| Compound | Symmetry | Case | Functional | Remark | Result |
|---|---|---|---|---|---|
| wurtzite GaN | P6$_3$mc | Au substitutional on Ga ($\mathrm{Au_{Ga}}$), charge state -2, free-carrier scattering neglected, defect concentration 1 × 10²⁰ cm⁻³ | PBEsol (partly with r²SCAN force constants) + T-matrix and Boltzmann transport | the same calculation in r2SCAN missed its lab check on dopants that give free carriers; the defect's scattering is probably a little low; from a small supercell, whose images affect the defect strongly; rough, as an atom is too loosely held to be harmonic | in-plane (⊥ c) lattice thermal conductivity at room temperature 65.7 W/(m·K); c-axis lattice thermal conductivity κ$_L$ at room temperature 66.4 W/(m·K) |
| an extra Ge atom in amorphous Cu50Zr50 | - | relaxed from the largest voids, mean over sites | PBEsol on r²SCAN geometries | not checked against measurements; a learned potential made the glass; other atoms move most in some hops | solution energy at the transition state of the lowest-barrier hop (bulk Ge reference) -0.31 eV |
| chlorine-doped P6₃mc GaN with 1.39% substitution on the nitrogen sublattice (6.1×10²⁰ dopant atoms/cm³) | - | periodic dopants in charge state q = 0, undoped lattice parameters from r2SCAN, w/o SOC | LAK on r²SCAN geometries | not checked against measurements | Fermi level referenced to the CBM in the charged, jellium-compensated undoped cell with as many conduction electrons 1.304 eV |
| hydroxylated w-ZnO(10$\bar{1}$0), 3.0 OH_t + 3.0 OH_b + 3.0 H$_2$O per nm² | - | surface O atom (bonded to H and Zn, and to Ti of the adsorbate; accepting an H bond from O; 0.1 Å above the adsorbate-free surface's top heavy atom) beside the adsorbed product of the step O-H* + TiCl4 → O-TiCl3* + HCl, adsorbed at an areal density of 0.75/nm² | HSE06 ΔSCF on r²SCAN+rVV10 geometries | its lab check passed, but had no case like this; the product may have lower forms | O 1s core ionization energy (relative to the vacuum level of the surface with no adsorbate, calibrated using one experimental peak) 536.46 eV; O 1s binding energy shift relative to the substrate peak 1.51 eV |
| gaseous AuCl(PMe3) | - | name: chloro(trimethylphosphine)gold | binary-encounter-Bethe (BEB) theory on G0W0 levels//ωB97X-D3(BJ) | not checked against measurements | peak total electron-impact ionisation cross-section 23.7 Å²; energy of the electron-impact ionisation cross-section maximum 70 eV |
| non-crystalline Ga-Zn oxide of metal composition Ga:Zn = 1:1 | - | Zn atom (bonded to 4 O; 2.44 Å from the defect) at an O vacancy (charge +2; the missing O was bonded to 1 Ga and 3 Zn; nearest metals Ga at 2.1 Å, Zn at 2.2 Å, Zn at 2.3 Å, Zn at 2.4 Å and Zn at 3.7 Å) | r²SCAN | not checked against measurements; a learned potential made the glass; without the cell's charged background, about 0.2 eV higher per unit of positive charge; with the core hole its sign may differ | initial-state zinc 1s core-electron binding energy minus its mean value in the film without defects 1.17 eV; Zn 1s binding energy shift in the initial-state approximation, relative to the same atom without the defect 1.03 eV |
| anatase TiO2 | I41/amd | Ge on Ti's site | r²SCAN | this charge state isn't settled | Bader charge of the Ge atom in charge state +2 2.60 e |
| bond scission in COOH* to give CO* and OH* on ZrSi$_2$(021) with Si termination (axis convention c < a < b) | - | - | harmonic transition-state theory on optB88-vdW//rev-vdW-DF2 | the same calculation in rev-vdW-DF2 missed its lab check on barriers; the barrier may be too low, as DFT didn't follow the whole path | log10 k$_{fwd}$ (s⁻¹) at 200 °C 7.9; log10 k$_{fwd}$ (s⁻¹) at 300 °C 9.0; log10 k$_{fwd}$ (s⁻¹) at 400 °C 9.9; log10 of the backward rate constant in site⁻¹ s⁻¹ at 300 °C and unit coverages 0.7 |
| molybdenum on Ru sites in the RuAl(110) / Ta-terminated WC-type TaN(0001) coincidence interface | - | area per solute 1.51 nm², supercell with 6:10 surface cells, rotation angle 24.7°, in-plane strains in TaN of 1.6% and -0.5% | r²SCAN | not checked against measurements; an idealized interface, with no sites tried inside the TaN | segregation energy at the most stable site, relative to a substitutional site in bulk RuAl (negative = favorable segregation) -0.05 eV |
| AlSb | F$\bar{4}$3m | V_Sb at the Al core of the 30° Shockley partial dislocation, Burgers vector 1/6⟨112⟩, line along ⟨110⟩, glide plane (111), core structure: glide set, with its core atoms paired along the line, one defect per 17.5 Å of line | r²SCAN | not checked against measurements | bulk defect level (+1/-1) above E$_v$ 0.50 eV; bulk defect level (-1/-3) above E$_v$ 0.97 eV |
| aminated monoclinic HfO2(001), with 3.8 bridging NH2 and 3.8 bridging OH per nm² | - | surface N atom (bonded to 2 H and Hf, and to O of the adsorbate; 0.6 Å above the adsorbate-free surface's top heavy atom) beside adsorbed atomic O, coverage 0.95 per nm² | r²SCAN on r²SCAN+rVV10 geometries | the surface is metastable, as it has a lower form; at best metastable, as a reacted form is lower; a bond of the surface opens | Q$_{Bader}$ of N (ground state) -0.76 e; final-state Bader charge of N, including the core-hole charge -0.85 e |
| Ru(0001)-(1×1)-H with H in all fcc hollows | - | Al atom (bonded to 3 H and N, and to 3 Ru of the surface) of intact adsorbed AlH3(NMe3), adsorbed at an areal density of 0.99/nm² | r²SCAN ΔSCF on r²SCAN+rVV10 geometries | not checked against measurements | core-level Al 2p3/2 binding-energy shift (relative to Al bonded to 3 H and N in gaseous AlH3(NMe3), after adding the adsorbate-free surface's work function) -0.35 eV; initial-state part of the Al 2p3/2 shift (relative to Al bonded to 3 H and N in gaseous AlH3(NMe3), after adding the adsorbate-free surface's work function) 2.45 eV; final-state (screening) part of the Al 2p3/2 shift (relative to Al bonded to 3 H and N in gaseous AlH3(NMe3), after adding the adsorbate-free surface's work function) -2.80 eV |